DFT results

Mn₂Ir₂Co₂GaSi (P4̄m2, no. 115)
functional: DFT-PBEsol
single-crystal elastic constant C13: 212.8 GPa
single-crystal elastic constant C33: 298.4 GPa
single-crystal elastic constant C44: 132.4 GPa
maximum spin magnetic moment on a single atom: 3.263 μ_B
Poisson's ratio (Hill): 0.339
polycrystalline longitudinal elastic wave velocity v_l: 5.487 km s⁻¹

Pb₅MgSe₃Te₃ (P3m1, no. 156), in the unit cell of Pb₅CdSe₃Te₃
functional: DFT-r2SCAN
calculated E_g (direct): 1.011 eV

Hf₂TiS₄Se₂ (P3m1, no. 156)
functional: r2SCAN+D3(BJ)
remark: doubtful: the gap is so narrow that the bands may be inverted
harmonic mean of the directional hole effective masses: 0.314 m_0

LaPtPb₂Si (I4mm, no. 107), +2.4% [110] uniaxial strain
functional: PET-OMAD-S (machine-learned potential)
E(ε) − E(0): 2.595 meV/atom
applied uniaxial stress (σ > 0 for tension): 1.331 GPa

WRu2Zn (P4/mmm)
functional: WC
Debye temperature derived from elastic moduli: 366.5 K

FeCSi (C2/m, no. 12), AFM, alternating (010) planes
functional: WC
calculated electronic band gap: 0.0 eV

BaPdCl₆ (R3̄m, no. 166)
functional: HSE06+D3
V/N: 26 Å3/atom

CrMnCo₄Al₂ (P4/mmm, no. 123)
functional: DFT-PBEsol
remark: without LO-TO splitting
top zone-centre optical mode: 383 cm^-1